First-principles data

thermal ALD of Mo on Mo(110) from MoI4, then B2H6 (doses: 10 Pa for 2 s then 100 Pa for 10 s, with 5 s purges) was studied in a mean-field microkinetic model on optB88-vdW//rev-vdW-DF2 (worse than guessing on published processes) (remark: this model missed its lab check; no growth of Mo, with solid MoB2 favoured; that may be false, as this functional puts deposition too far uphill), where its net Mo atom uptake per ALD cycle at 100 °C equals 0.00 atoms/nm².